Computed values

Ba4ClFP2 (#12) by PET-MAD-S 1.6 (machine-learned potential) → formation energy -2.1 eV/atom
MnN3Th2 (#12) by MACE-MPA-0 (machine-learned potential) → formation energy -1.4 eV/atom